{"compound": "amorphous InGaZnO4 (cooled at 3 K/ps)", "system": "H atom (of a hydroxyl; nearest O at 0.971 and 2.08 Å; its O has Ga at 1.92 Å (which has 5 O), In at 2.18 Å (5 O)) at interstitial H (charge -1; as a hydroxyl; nearest metals Ga at 2.4 Å, In at 2.7 Å, Ga at 2.7 Å, In at 2.9 Å and Ga at 3.2 Å)", "method": "DFT-r2SCAN", "remark": "such values missed their lab check, which had only other elements; a learned potential made the glass; it may ionize in a larger cell; metals trap two of the electrons, and in HSE06 such forms are almost never as stable as charge +1", "²H quadrupole coupling C_Q (eQV_zz/h) [MHz]": 0.276, "EFG tensor asymmetry": 0.09}